Computed values

Q: What does DFT-r2SCAN give for tetragonal Li3Pb4 in P4/mmm, #123?
A: The second-largest principal plasma energy ħω_p as a fraction of the largest is 1.

Q: What does DFT-HSE06 give for rhombohedral SrAcAlSnO6 in R3, #146?
A: The formation energy per atom is -2.82 eV/atom.

Task: estimate the DFT-r2SCAN result for tetragonal ThTiO4 in I4_1/a, #88.
Answer: net spin moment 0.00 μB/atom

Q: What does DFT-r2SCAN give for ZrRhSb in F-43m?
A: The electronic part of the relative permittivity (ε_el) is 15.04.

Task: estimate the r2SCAN with independent particles and HSE06's gap, at long wavelengths result for KMoSbO6 in Ima2.
Answer: Δn(ω→0) in the IPA 0.032 and zero-frequency IPA refractive index n(0) 1.95

Task: estimate the DFT-r2SCAN result for monoclinic LaTiNbO6 in Cc, #9.
Answer: net spin moment 0.00 μB/atom

Task: estimate the r2SCAN+rVV10 result for rhombohedral CsYTe2 in R3m, #160.
Answer: net spin moment 0.00 μB/atom

Q: What does DFT-r2SCAN give for trigonal Li2Au3Sn in P-3m1, #164?
A: The atomic volume is 16.8 Å³ per atom.